Computed values

We ran r2SCAN meta-GGA on Rb₂Ca₈Si₃As₂ (R3̄m) and found that its density ρ is 2.46 g/cm^3, its energy above the convex hull of competing phases is 53 meV/atom and its cohesive energy Ec is 3.23 eV per atom.

When Cu₁₆Zn₈ThGe₇S₃₂ (Cm) is calculated with B3LYP, the density ρ is 4.25 g/cm^3.

When InGeAsO₆ (P321) is calculated with r2SCAN+rVV10, the density ρ is 6.47 g/cm^3, the energy above the convex hull of competing phases is 30 meV/atom and the cohesive energy Ec is 4.72 eV per atom.

When Ni₄Zn₂GaGe (P4/mmm) is calculated with r2SCAN meta-GGA, the density ρ is 8.96 g/cm^3, the energy above the convex hull of competing phases is 26 meV/atom, the cohesive energy Ec is 3.81 eV per atom and the electronic DOS g(EF) is 0.49 per eV per atom.

When ZnAs₂O₄ (zinc metaarsenite) (P2₁/c) is calculated with r2SCAN meta-GGA, the density ρ is 4.53 g/cm^3, the energy above the convex hull of competing phases is -7 meV/atom and the cohesive energy Ec is 4.06 eV per atom. Measurements on it find a density of 4.62 g/cm³ (leiteite, single crystal).

We ran DFT (PBEsol) on PaSnGe (Cmcm) and found that its density ρ is 10.31 g/cm^3, its energy above the convex hull of competing phases is 65 meV/atom and its electronic DOS g(EF) is 1.37 per eV per atom.

When MnZn₁₅Ge₁₆SbAs₂₄P₇ (P1) is calculated with r2SCAN meta-GGA, the density ρ is 5.08 g/cm^3, the energy above the convex hull of competing phases is 20 meV/atom, the cohesive energy Ec is 3.08 eV per atom and the electronic DOS g(EF) is 0.00 per eV per atom.

When Zr₃Ge (P4₂/n) is calculated with r2SCAN meta-GGA, the density ρ is 6.81 g/cm^3, the energy above the convex hull of competing phases is 8 meV/atom, the cohesive energy Ec is 5.83 eV per atom and the electronic DOS g(EF) is 0.99 per eV per atom.